We ran DFT (r2SCAN) on an O atom (bonded to 1 Ga and 2 Zn; 2.87 Å from the defect) at an O vacancy holding one H (charge +1; as H on metal; the missing O was bonded to 1 Ga and 3 Zn; nearest metals Ga at 1.8 Å, Zn at 1.9 Å, Zn at 2.9 Å, Zn at 3.1 Å and Ga at 3.3 Å) in amorphous InGaZnO4 (cooled at 3 K/ps) (remark: not checked against measurements; a learned potential made the glass; includes a lasting rearrangement of the glass; without the cell's charged background, about 0.2 eV higher per unit of positive charge; with the core hole its sign may differ) and found that its initial-state O 1s core-level shift (CLS) from the mean O binding energy in the defect-free film is 0.01 eV and its initial-state ΔBE(O 1s) vs. the same atom without the defect is 0.13 eV.